Calculated properties

Cu3TaTe3S (space group #160), gap: own, wavelength: 589, thickness: 500 by r²SCAN with independent particles and HSEsol's gap => polarization anisotropy of the absorption onset 0.03 eV, α(589 nm) 0.00 per μm, theoretical maximum solar cell efficiency for a film 500 nm thick 7.7 %, IPA optical dielectric constant 8.27
CaGa2Si2O8 (space group #2), gap: HSE06, wavelength: 589, thickness: 500 by r²SCAN+rVV10 with independent particles and HSE06's gap => polarization anisotropy of the absorption onset 0.39 eV, α(589 nm) 0.00 per μm, theoretical maximum solar cell efficiency for a film 500 nm thick 0.0 %, IPA optical dielectric constant 2.63, Abbe number 65.6
MgZrN2 (space group I41/amd) by r²SCAN with independent particles and HSE06's gap => polarization anisotropy of the absorption onset 0.20 eV, IPA optical dielectric constant 7.29
rock-salt ZnS (space group #225), gap: HSE06, wavelength: 633, thickness: 500 by r²SCAN with independent particles and HSE06's gap => polarization anisotropy of the absorption onset 0.00 eV, α(633 nm) 0.00 per μm, theoretical maximum solar cell efficiency for a film 500 nm thick 0.2 %, IPA optical dielectric constant 7.93; vs lab value: ZnS (phase not stated): electronic permittivity 5.14 (298 K)
CaSb2Te4 (space group #166) by r²SCAN with independent particles and HSE06's gap => polarization anisotropy of the absorption onset 0.14 eV, IPA optical dielectric constant 21.19, theoretical maximum solar cell efficiency for a film 500 nm thick 20.6 %, α(589 nm) 40.00 per μm
CdAl4As4Se (space group #160) by r²SCAN+rVV10 with independent particles and HSE06's gap => polarization anisotropy of the absorption onset 0.11 eV, IPA optical dielectric constant 7.75, theoretical maximum solar cell efficiency for a film 500 nm thick 10.5 %, α(589 nm) 0.00 per μm
double perovskite Ca2FeWO6, gap: own, wavelength: 500, thickness: 500 by r²SCAN+U with independent particles and r²SCAN+U's gap => polarization anisotropy of the absorption onset 0.21 eV, α(500 nm) 13.14 per μm, theoretical maximum solar cell efficiency for a film 500 nm thick 19.0 %, IPA optical dielectric constant 5.12
SrZn7O8 (space group P3m1), gap: HSE06, wavelength: 532, thickness: 500 by r²SCAN with independent particles and HSE06's gap => polarization anisotropy of the absorption onset 0.03 eV, α(532 nm) 0.00 per μm, theoretical maximum solar cell efficiency for a film 500 nm thick 8.9 %, IPA optical dielectric constant 3.75
InSe2 (space group C2/m) by r²SCAN with independent particles and HSE06's gap => polarization anisotropy of the absorption onset 0.22 eV, IPA optical dielectric constant 9.29, theoretical maximum solar cell efficiency for a film 500 nm thick 13.0 %, α(589 nm) 14.15 per μm
CuBS2 (space group I-42d) by r²SCAN+rVV10 with independent particles and HSE06's gap => polarization anisotropy of the absorption onset 0.24 eV, IPA optical dielectric constant 7.22, theoretical maximum solar cell efficiency for a film 500 nm thick 1.7 %, α(589 nm) 0.00 per μm
Bi2W3O12 (space group P21/c), gap: HSE06, wavelength: 589, thickness: 500 by r²SCAN with independent particles and HSE06's gap => polarization anisotropy of the absorption onset 0.12 eV, α(589 nm) 0.00 per μm, theoretical maximum solar cell efficiency for a film 500 nm thick 0.0 %, IPA optical dielectric constant 4.72, Abbe number 24.5
Pb5Bi2Te8 (space group #164), gap: own, wavelength: 589, thickness: 500 by r²SCAN with independent particles and r²SCANh's gap => polarization anisotropy of the absorption onset 0.13 eV, α(589 nm) 43.41 per μm, theoretical maximum solar cell efficiency for a film 500 nm thick 28.6 %, IPA optical dielectric constant 20.50
Ag3TaTe2Se2 (space group #35) by r²SCAN+rVV10 with independent particles and HSE06's gap => polarization anisotropy of the absorption onset 0.20 eV, IPA optical dielectric constant 6.75, theoretical maximum solar cell efficiency for a film 500 nm thick 9.2 %, α(589 nm) 0.00 per μm
SrAuO2 (space group C2/m), gap: HSE06, wavelength: 589, thickness: 500 by r²SCAN with independent particles and HSE06's gap => polarization anisotropy of the absorption onset 0.09 eV, α(589 nm) 0.00 per μm, theoretical maximum solar cell efficiency for a film 500 nm thick 2.3 %, IPA optical dielectric constant 5.29, Abbe number 11.3
Zr3N4 (space group Pnma) by r²SCAN with independent particles and HSE06's gap => polarization anisotropy of the absorption onset 0.23 eV, IPA optical dielectric constant 8.81, theoretical maximum solar cell efficiency for a film 500 nm thick 17.5 %, α(589 nm) 0.37 per μm
cubic spinel ZnIn2O4, gap: HSE06, wavelength: 532, thickness: 500 by r²SCAN with independent particles and HSE06's gap => polarization anisotropy of the absorption onset 0.00 eV, α(532 nm) 0.00 per μm, theoretical maximum solar cell efficiency for a film 500 nm thick 1.9 %, IPA optical dielectric constant 3.86, Abbe number 21.4
ScGaN2 (space group Pmc21), gap: HSE06, wavelength: 589, thickness: 500 by r²SCAN with independent particles and HSE06's gap => polarization anisotropy of the absorption onset 0.59 eV, α(589 nm) 0.00 per μm, theoretical maximum solar cell efficiency for a film 500 nm thick 0.2 %, IPA optical dielectric constant 5.54, Abbe number 21.6
zircon LuVO4, gap: HSE06, wavelength: 589, thickness: 500 by r²SCAN with independent particles and HSE06's gap => polarization anisotropy of the absorption onset 0.05 eV, α(589 nm) 0.00 per μm, theoretical maximum solar cell efficiency for a film 500 nm thick 0.0 %, IPA optical dielectric constant 4.28, Abbe number 28.7
CuZnW2O8 (space group #1), gap: HSE06, wavelength: 589, thickness: 100 by r²SCAN+U with independent particles and HSE06's gap => polarization anisotropy of the absorption onset 0.04 eV, α(589 nm) 0.00 per μm, theoretical maximum solar cell efficiency for a film 100 nm thick 0.2 %, IPA optical dielectric constant 4.61, Abbe number 29.2
SrCd3O4 (space group #65), gap: G0W0, wavelength: 589, thickness: 500 by r²SCAN with independent particles and G0W0's gap => polarization anisotropy of the absorption onset 0.14 eV, α(589 nm) 0.01 per μm, theoretical maximum solar cell efficiency for a film 500 nm thick 10.3 %, IPA optical dielectric constant 4.69
CuZn3InS5 (space group P1) by r²SCAN+rVV10 with independent particles and HSE06's gap => polarization anisotropy of the absorption onset 0.11 eV, IPA optical dielectric constant 5.77, theoretical maximum solar cell efficiency for a film 500 nm thick 16.0 %, α(589 nm) 0.00 per μm
KAlSb4 (space group #62), gap: own, wavelength: 589, thickness: 500 by r²SCAN+rVV10 with independent particles and r²SCAN+rVV10's gap => polarization anisotropy of the absorption onset 0.57 eV, α(589 nm) 18.89 per μm, theoretical maximum solar cell efficiency for a film 500 nm thick 12.8 %, IPA optical dielectric constant 12.52
V3MoO6 (space group #146), gap: HSE06, wavelength: 589, thickness: 50 by r²SCAN+U with independent particles and HSE06's gap => polarization anisotropy of the absorption onset 0.27 eV, α(589 nm) 0.90 per μm, theoretical maximum solar cell efficiency for a film 50 nm thick 8.8 %, IPA optical dielectric constant 5.93
GdCuS2 (space group #14) by r²SCAN with independent particles and HSE06's gap => polarization anisotropy of the absorption onset 0.38 eV, IPA optical dielectric constant 7.96, theoretical maximum solar cell efficiency for a film 30 nm thick 6.8 %, α(589 nm) 0.00 per μm
Ge2TeSe2 (space group #9), gap: HSE06, wavelength: 589, thickness: 500 by r²SCAN+rVV10 with independent particles and HSE06's gap => polarization anisotropy of the absorption onset 0.27 eV, α(589 nm) 3.62 per μm, theoretical maximum solar cell efficiency for a film 500 nm thick 23.1 %, IPA optical dielectric constant 7.36
Ti2VO5 (space group #15) by r²SCAN+U with independent particles and r²SCAN+U's gap => polarization anisotropy of the absorption onset 0.13 eV, IPA optical dielectric constant 10.30, α(589 nm) 14.75 per μm, theoretical maximum solar cell efficiency for a film 30 nm thick 9.5 %
ZnCo3Fe8O16 (space group #1) by r²SCAN+U with independent particles and r²SCAN+U's gap => polarization anisotropy of the absorption onset 0.10 eV, IPA optical dielectric constant 5.60, α(589 nm) 1.67 per μm, theoretical maximum solar cell efficiency for a film 50 nm thick 8.7 %
CuInSeS (space group I212121), gap: HSE06, wavelength: 1310, thickness: 500 by r²SCAN with independent particles and HSE06's gap => polarization anisotropy of the absorption onset 0.07 eV, α(1310 nm) 0.00 per μm, theoretical maximum solar cell efficiency for a film 500 nm thick 31.2 %, IPA optical dielectric constant 7.92
Cu2MgSnTe4 (space group I-42m) by r²SCAN+rVV10 with independent particles and HSE06's gap => polarization anisotropy of the absorption onset 0.01 eV, IPA optical dielectric constant 10.29, theoretical maximum solar cell efficiency for a film 500 nm thick 29.5 %, α(589 nm) 25.10 per μm
1T-HfS2 by r²SCAN with independent particles and HSE06's gap => polarization anisotropy of the absorption onset 0.00 eV, IPA optical dielectric constant 7.56, theoretical maximum solar cell efficiency for a film 30 nm thick 2.93 %, α(589 nm) 0.00 per μm; vs lab value: electronic permittivity 6.2 (in the basal plane, infrared reflectivity)
Ba8Mn8O21 (space group #6), gap: HSE06, wavelength: 589, thickness: 500 by r²SCAN+U with independent particles and HSE06's gap => polarization anisotropy of the absorption onset 0.15 eV, α(589 nm) 0.00 per μm, theoretical maximum solar cell efficiency for a film 500 nm thick 9.2 %, IPA optical dielectric constant 4.89
Ag2CdSiTe3S (space group #8) by r²SCAN with independent particles and HSE06's gap => polarization anisotropy of the absorption onset 0.49 eV, IPA optical dielectric constant 7.92, theoretical maximum solar cell efficiency for a film 500 nm thick 25.2 %, α(589 nm) 5.01 per μm